{"compound": "ScTaN₂", "space_group": "P6₃/mmc", "system": "(101̄1) surface plane", "method": "r2SCAN meta-GGA", "surface energy γ [J m-2]": 2.75}